Computed values

GaHfTe [P4/nmm], (001) surface plane by r2SCAN+rVV10 → work function φ 4.99 eV
ZrTi2B6 [P6/mmm] by r2SCAN → formation energy per atom -1.06 eV/atom
NaLiCaI4 [P2/m] by PBE → D_calc 3.73 g/cm³, ΔE vs. competing phases 17 meV per atom, crystal binding energy relative to isolated atoms 2.82 eV/atom
anatase titania [I41/amd] by r2SCAN+rVV10 → magnetic moment 0.00 μ_B/atom
AgSbP14 [Pnma] by r2SCAN → formation energy per atom -0.04 eV/atom
FeCo2Si6 [Immm] by r2SCAN → D_calc 5.01 g/cm³, ΔE vs. competing phases 71 meV per atom, crystal binding energy relative to isolated atoms 4.97 eV/atom, Fermi-level density of states 0.48 per eV per atom
CdI [C2/m] by r2SCAN+D4 → theoretical smallest direct bandgap minus fundamental bandgap of an isolated layer 0.23 eV, isolated-layer ionization energy IE (work function if metallic) 5.59 eV, vacuum level difference across the freestanding monolayer 0.00 eV, theoretical band gap increase from bulk to freestanding monolayer 0.36 eV, total magnetic moment per area of an isolated single layer 0 μB per nm²
YBiCl6 [R-3], Y-site Ca (Ca_Y) by the study of a defect in DD-RSH-CAM (on r2SCAN+rVV10's structures) → donor ionisation energy E_C − E_D calculated with DD-RSH-CAM 4.50 eV, acceptor charge transition level (CTL) of the defect above E_V in DD-RSH-CAM 1.20 eV, min(E_T − E_V, E_C − E_T) for the deepest defect level in DD-RSH-CAM 1.20 eV
BaLa3SnSb [P4/nmm] by PBE → cell volume per atom 36.4 Å³/atom
ZnBe2O3 [Cmc21], (110) surface plane by r2SCAN → surface energy per unit area 1.40 J m⁻²
Ni2ZrGa [P63/mmc] by r2SCAN → magnetic moment 0.00 μ_B/atom
CdBeO2 [Pna21] by HSE06 → theoretical smallest valence-to-conduction band separation at the same k-point 3.13 eV
YO (yttrium monoxide) [Fm-3m], (331) surface plane by PBE → surface energy per unit area 0.86 J m⁻²
ZrO2: monoclinic ZrO2 with 1 Nb added, and 2 O and 1 Zr removed, in charge state +2, structure fb6614 by PBEsol → total energy change from the initial state -0.21 eV
Li2Er8H8S9 [P63/mmc] by HSE06 (remark: 4f levels left out) → theoretical band gap 2.42 eV
GaAs, doped with 10^20.58 cm⁻³ Be, grown at 900 °C with anion share 0.6 by HSE (33% exact exchange) defect energies in mass action → log10 of the solid solubility limit in atoms/cm³ 20.12
In4Si3O8 [C2] by HSE06 → theoretical band gap 0.44 eV
⅓ Cl + ⅓ N + ⅓ NC on Ge(111) by r2SCAN → E_vac − E_VBM 7.00 eV, electron affinity 6.65 eV
Er3Ni2Bi3 [Imm2] by r2SCAN (remark: 4f moments left out) → magnetic moment 0.00 μ_B/atom
Hg knocked out of GaP at −2% strain by PBEsol with the dimer method → barrier for return to the original site 0.0861 eV
LaRh2Si2 [I4/mmm], (112) surface plane by r2SCAN+rVV10 → work function φ 3.86 eV
SrTh3Au2 [P4/mmm], (103) surface plane by r2SCAN → work function φ 3.14 eV
β-BiBO, spin polarization neglected by r2SCAN → D_calc 5.17 g/cm³, crystal binding energy relative to isolated atoms 5.98 eV/atom [measured: BiB3O6 (α, C2): density = 5.033 g/cm³ (single crystal)]
Hf2IBr6 [P-1] by vdW-DF-cx → formation energy per atom -1.26 eV/atom